* amorphous multicomponent oxide with In, Ga and Zn cations in a mole ratio of 5:1:6, In atom (bonded to 6 O at 2.09 to 2.44 Å), quenched sample no. 3, free of defects: HSE06 on r2SCAN geometries (remark: such values missed their lab check, which had only other elements; a learned potential made the glass; the sign means little, as η is near 1) ¹¹⁵In nuclear quadrupole coupling constant (C_Q) 283 MHz
* clean Ru(0001) surface, Br atom (in BrSi; bonded to Si) of reacted SiBr4 (split into BrSi (on Ru) and 3 × Br (on Ru)), at a coverage of 0.99/nm²: r2SCAN ΔSCF on r2SCAN+rVV10 geometries (remark: not checked against measurements; other products may be lower) ΔE<sub>B</sub>(Br 3d5/2) relative to Si-bonded Br in SiBr<sub>4</sub> gas with the surface's pre-adsorption work function added -2.40 eV, Br 3d5/2 binding-energy shift excluding final-state relaxation, relative to Br bound to Si in gaseous SiBr<sub>4</sub> and aligned to the vacuum level by adding the adsorbate-free work function -0.09 eV, Br 3d5/2 BE shift due to final-state effects, referenced to Br bound to Si in SiBr<sub>4</sub> vapor (WF of the adsorbate-free surface added to the BE) -2.31 eV
* single Hf adatom on a freestanding 1T-SnS<sub>2</sub> monolayer: r2SCAN+rVV10 (remark: such values missed their lab check) (+2/+1) CTL above the VBM 0.83 eV, (+2/+1) CTL below the CBM 1.12 eV, ε(+2/+1) vs. vacuum -6.29 eV
* ScAl<sub>3</sub> (Pm-3m), migration of the H interstitial, quantum tunnelling not included: r2SCAN + harmonic transition-state theory (remark: not checked against measurements) log₁₀[D(100 °C)/(m² s⁻¹)] -9.0, log₁₀[D(400 °C)/(m² s⁻¹)] -8.0, log₁₀[D(800 °C)/(m² s⁻¹)] -7.5, activation energy for diffusion from the Arrhenius slope at 400 °C 0.16 eV, log₁₀[D₀/(m² s⁻¹)] at 400 °C -6.8
* SiCl<sub>2</sub>CH<sub>3</sub> on Si-terminated CoSi<sub>2</sub>(111): rev-vdW-DF2 closest Si(ads)–Co(surf) contact 2.34 Å, C–H bond distance in the adsorbate 1.10 Å, C–Si bond distance in the adsorbate 1.88 Å, Si–Cl bond distance in the adsorbate 2.12 Å
* gaseous TaO(OH)⁻, doublet, anion of: hydroxooxotantalum: ωB97X-D3(BJ) harmonic wave number ν̃ of vibration 1 of 6 in order of increasing energy 136 cm^-1, harmonic wave number ν̃ of vibration 2 of 6 in order of increasing energy 221 cm^-1, harmonic wave number ν̃ of vibration 3 of 6 in order of increasing energy 486 cm^-1, harmonic wave number ν̃ of vibration 4 of 6 in order of increasing energy 601 cm^-1, harmonic wave number ν̃ of vibration 5 of 6 in order of increasing energy 946 cm^-1, harmonic wave number ν̃ of vibration 6 of 6 in order of increasing energy 3959 cm^-1
* Lu adatom on L12 Al<sub>3</sub>Lu(100) (Al/Lu-terminated), unreconstructed surface, lowest-energy termination: r2SCAN + transition-state theory with r2SCAN vibrations (remark: this method missed its lab check on pure metals' adatoms; the barrier is too low for transition-state theory; uses lower magnetic states in which it wasn't relaxed) lg D<sub>defect</sub> (D in cm²/s, 300 °C) -4.7, lg(δD) for surface mass transport, δD in cm³/s, T = 100 °C, stoichiometric crystal -50.4, lg(δD) for surface mass transport, δD in cm³/s, T = 300 °C, stoichiometric crystal -36.2, lg(δD) for surface mass transport, δD in cm³/s, T = 400 °C, stoichiometric crystal -32.2
* asymmetric 44.4° grain boundary (1 -11 5)/(-1 -1 1) (Σ21) in fluorite NiSi2: r2SCAN meta-GGA excess volume per unit interface area 0.47 Å, min. Si-Si interatomic distance, d<sub>min</sub> 2.33 Å, shortest Si-Ni contact 2.22 Å, min. Ni-Ni interatomic distance, d<sub>min</sub> 2.44 Å
* dissociative electron capture by gaseous Ti(GeH<sub>3</sub>)Cl<sub>3</sub> to give Ti(GeH<sub>3</sub>)Cl<sub>2</sub>⁻ and atomic chlorine: PBE0-D3(BJ)//ωB97X-D3(BJ) (remark: not checked against measurements) thermochemical threshold at 0 K 1.88 eV
* H<sub>3</sub>PO<sub>4</sub>-promoted aqueous-phase hydrolysis of the Si-N linkage in the Si(OH)<sub>3</sub>-NHCH<sub>3</sub> cluster representing SiCN, microsolvated by 3 extra waters, 1 mol/L etchant, associative route: ωB97M-V/SMD//B3LYP-D4 (remark: this method missed its lab check) electronic energy of the post-reactive complex measured from the reactants at infinite separation -163.0 kJ/mol
* δ-YH<sub>2</sub> (Fm-3m), structure optimized with r2SCAN: HSE06 + Boltzmann transport with a constant relaxation time (remark: the same calculation in r2SCAN missed its lab check on Hall coefficients for a constant mean free path) ordinary Hall coefficient R<sub>0</sub> in the weak-field limit at 295 K (negative for electron-like carriers) -0.048 ×10⁻¹⁰ m³/C
* gaseous hexane, C atom (bonded to 2 H and 2 C; the higher in binding energy of 2 such; one of 2 alike), free molecule: HSE06 ΔSCF on r2SCAN+rVV10 geometries C 1s binding energy (referenced to the vacuum level, calibrated to one measured line) 290.43 eV, C 1s CLS relative to C coordinated to 4 H in an isolated CH<sub>4</sub> molecule -0.41 eV
* rutile TiO2 with 2 Al for Ti and 1 O vacancy in 8 formula units, lowest arrangement found, (101) film clamped to the lattice of IrO2, space group P1, the ideal rutile cell's axes: DFT (PBEsol) (remark: not checked against measurements) a 4.598 Å, lattice parameter b 4.473 Å, lattice constant c 2.954 Å, cell volume per formula unit 30.37 Å3, max(abs(α − 90°), abs(β − 90°), abs(γ − 90°)) 1.8 °
* C in place of one N atom 0.8 Å below the N-terminated ε-TaN(10-11) surface: BEEF-vdW on rescaled rev-vdW-DF2 geometries (remark: the same calculation in rev-vdW-DF2 missed its lab check on pure metals) substitution energy (C taken from gaseous CH4 minus 2 H2, N returned to gaseous NH3 minus 3/2 H2) 2.07 eV
* Mo (Im-3m), (3 3 -2) surface, unreconstructed, vicinal to (110): DFT (PBEsol) (remark: not checked against measurements) work function Φ 4.06 eV
* O vacancy with added N near the amorphous HfO<sub>2</sub>/amorphous InGa<sub>3</sub>Zn<sub>2</sub>O<sub>8</sub> interface, at a depth of 0.1 Å in amorphous HfO<sub>2</sub> from interface 2: TASK (remark: one site in one model; a metastable level in HSE06; the glass itself may hold the carrier; includes a wider rearrangement of the stack; the same calculation in HSE06 missed its lab check) +1/0 trap level above the valence band edge of amorphous InGa<sub>3</sub>Zn<sub>2</sub>O<sub>8</sub> 1.76 eV
* adsorbate-free monoclinic HfO<sub>2</sub>(-111), band of the antisymmetric C-H stretch of CH3 bonded to N (the lower in wavenumber of 2 such; one mode per cell) at the reacting site after the step SiMe3(NMe2) → SiMe3* + NMe2*, slab model with a cell area of 1.3 nm²: r2SCAN+rVV10 (remark: not checked against measurements; the product may have lower forms) infrared intensity per cell for polarization perpendicular to the surface 13 km/mol
* amorphous SiO<sub>2</sub> surface with Si-CH<sub>3</sub> species at an areal density of 4.1 nm⁻², surface C atom (bonded to 3 H, and to B of the adsorbate; 1.2 Å above the adsorbate-free surface's top heavy atom) beside reacted BCl3 (split into CH3BCl2 (with CH3 from the slab, with no bond to the surface) and Cl (on Si)), at a coverage of 0.69/nm²: HSE06 ΔSCF on r2SCAN+rVV10 geometries (remark: its lab check passed, but had no case like this; one small patch, and a learned potential made the glass; other products may be lower) C 1s core-level binding energy (CLBE, from the surface's pre-adsorption vacuum level, aligned to one measured peak) 289.49 eV
* Si(100)-(2×1)-H with singly H-terminated dimer atoms, reaction Si-H* + HfCl4 → Si-Cl* + HfHCl3 (ligand's swap with surface hydrogen), 1.18 nm² simulation cell: transition-state theory on HSE06-D3(BJ)//r2SCAN+rVV10 (remark: not checked against measurements; the products lie above the transition state) log10 k (s⁻¹) for barrier crossing from the adsorbed state, 300 °C 2.5, log10 k (s⁻¹) for barrier crossing from the adsorbed state, 400 °C 3.9
* thermal ALD of IrAl on Al/Ir-terminated IrAl(110) from IrF6, then Al(CH3)2Cl, then H2, doses: 10 Pa for 2 s then 100 Pa for 10 s then 100 Pa for 10 s, with 5 s purges: a mean-field microkinetic model on RPBE//rev-vdW-DF2 (worse than guessing on published processes) (remark: this model missed its lab check; saturation is unsure, as dense layers rebuild the surface; no growth of IrAl; that may be false, as this functional puts deposition too far uphill; the outcome rests on a by-product's vapour pressure, which is very unsure) net Al gain per ALD cycle at a substrate temperature of 200 °C 0.00 atoms/nm², net Ir gain per ALD cycle at a substrate temperature of 200 °C 0.063 atoms/nm²
* O-site vacancy in 3:1 In:Ga amorphous oxide (cation atomic ratio), 180-atom cell, configuration 3: HISS (remark: a learned potential made the glass; not checked against measurements) E<sub>C</sub> − ε(+2/0) with each charge state at its lowest-energy site 0.01 eV
* RuCp2 adsorbed on fluorinated rutile SnO2(110), with 4.7 terminal F and 4.7 bridging F per nm², undissociated, 0.78 molecules/nm²: r2SCAN+rVV10 (remark: not checked against measurements; the gap nearly closes, so it's sensitive to the cell and method; depends on the slab's thickness) E<sub>slab</sub>+ads − E<sub>slab</sub> − E<sub>ads</sub>,free -1.32 eV
* amorphous InGaZnO4, O atom (bonded to 1 In, 1 Ga and 3 Zn; 3.32 Å from the defect) at an O vacancy (charge +2; the missing O was bonded to 1 Ga and 3 Zn; nearest metals Zn at 2.1 Å, Zn at 2.6 Å, Zn at 2.7 Å, Ga at 2.9 Å and In at 3.5 Å): LAK on r2SCAN geometries (remark: such values missed their lab check; a learned potential made the glass) oxygen-17 quadrupolar coupling C_Q -3.44 MHz
* singly charged C<sub>10</sub>H<sub>9</sub>N<sub>2</sub> cation in the aqueous phase, singlet, protonated at ring N; ligand, in any protonation state: 2,2′-bipyridine: ωB97M-V/SMD//B3LYP-D4 with no outer waters IAO-derived charge q on the most negatively charged ligating atom -0.39 e, max q<sub>IAO</sub>(H) 0.375 e